With DFT-PBEsol, we obtain for Ge5Si3 (P3m1) (+0.8% [1-100] uniaxial strain) an energy relative to the unstrained structure of 0.613 meV per atom and a longitudinal stress in uniaxial tension (+) or compression (−) of 1.131 GPa.
With DFT-PBEsol, we obtain for hafnium zirconate (Pc) (+0.75% [001] uniaxial strain) an energy relative to the unstrained structure of 0.305 meV per atom and a longitudinal stress in uniaxial tension (+) or compression (−) of 1.452 GPa.
Calculations on monoclinic rubidium tantalate (+3.6% [010] uniaxial strain) with PET-OMAD-S (machine-learned potential) yield an energy relative to the unstrained structure of 7.950 meV per atom and a longitudinal stress in uniaxial tension (+) or compression (−) of 4.379 GPa.
With rigid-ion Morse (force field), we obtain for Mg2GeSiO6 (R3) (under +4.5% shear between [11-20] and [0001]) an energy relative to the unstrained structure of 3.964 meV per atom and a shear stress τ of 2.959 GPa.
Calculations on ZrSn2GeSi2N8 (Pm) (-4.5% uniaxial strain along [001], other dimensions held) with MACE-MPA-0 (machine-learned potential) yield an energy relative to the unstrained structure of 12.19 meV per atom and a longitudinal stress in uniaxial tension (+) or compression (−) of -4.454 GPa.
Calculations on AuTe2I (Pmma) ((001) in-plane biaxial strain of +1.2%) with PET-OMat-S (machine-learned potential) yield an energy relative to the unstrained structure of 1.590 meV per atom and a mean in-plane stress σ∥ (positive = tensile) of 0.673 GPa.
With PET-OMat-S (machine-learned potential), we obtain for YSc2N3 (I4/mmm) ((001) in-plane biaxial strain of +2.4%) an energy relative to the unstrained structure of 15.75 meV per atom and a mean in-plane stress σ∥ (positive = tensile) of 7.837 GPa.
With DFT-r2SCAN, we obtain for Bi2Os2O7 pyrochlore ((001) in-plane biaxial strain of +1.5%) an energy relative to the unstrained structure of 5.212 meV per atom and a mean in-plane stress σ∥ (positive = tensile) of 4.604 GPa.